Computed values

| compound | system | theory | remark | work function [eV] |
|---|---|---|---|---|
| HfSnTe4 | free-standing 2D crystal | optB88-vdW | doubtful | 5.4 |
| TaWS2Se2 | sheet, +1.6% uniaxial strain in its plane, at right angles to a shortest lattice vector | DFT-PBE | doubtful | 5.5 |
| NbWS2Se2 | sheet | DFT-PBE | doubtful | 5.3 |
| Ge3S2Se4 | free-standing 2D crystal | DFT-PBEsol | doubtful | 5.9 |
| ZrTe2 | sheet, +0.5% uniaxial strain along a shortest lattice vector | DFT-PBEsol | - | 5.0 |
| Mo2ReSe8W | free-standing 2D crystal | optB86b-vdW | - | 4.2 |
| C | free-standing 2D crystal, +1.6% biaxial strain in its plane | DFT-PBEsol | doubtful | 4.4 |
| Se2Ta | free-standing 2D crystal | DFT (LDA) | - | 5.6 |
| SeSnTe | free-standing 2D crystal, on the lattice of WTeSe | DFT-PBEsol | doubtful | 4.4 |
| C3Ge2Pb | free-standing 2D crystal | DFT-PBEsol | doubtful | 4.2 |
| Cl2Co | free-standing 2D crystal | DFT-PBEsol | - | 5.9 |
| CuO4Sn3 | free-standing 2D crystal, +6% uniaxial strain in its plane, at right angles to a shortest lattice vector | DFT-PBEsol | doubtful | 4.9 |